Computed values

crystal & case & method & cell spin magnetic moment [μB] & largest on-site spin moment [μB] \\
\hline
glaserite-type K3ScV2O8 & barium dopant on a potassium site (12-fold site), 11.1% Ba substitution & r2SCAN+rVV10 & 0.989 & 0.118 \\